Simulation summary

HfCoNiSi₆ [P3m1, no. 156], pressurized to 2.5 GPa | PBE | computed band gap E_g 0.00 eV